Computed values

In4GaSb5 [Cm], -1.2% biaxial strain in the (001) plane
functional: PBE
volume per atom: 34.7 Å3/atom

Al3B5C [Amm2]
functional: PET-OMAD-S (machine-learned potential)
volume per atom: 8.4 Å3/atom

InAl2Sb3 [P1]
functional: r²SCAN
volume per atom: 31.2 Å3/atom

Ge3Si3N8 [Cc]
functional: MACE-MPA-0 (machine-learned potential)
volume per atom: 11.7 Å3/atom

Ge5Si11 [Pm]
functional: PBE
volume per atom: 21.3 Å3/atom

HfMoO4 [P4/mmm]
functional: PBEsol
remark: not the ground state
volume per atom: 10.2 Å3/atom

InAlP2 [P3m1]
functional: PBEsol
volume per atom: 22.8 Å3/atom

PbMgSe2 [R-3m], at 1 GPa
functional: r²SCAN
volume per atom: 24.5 Å3/atom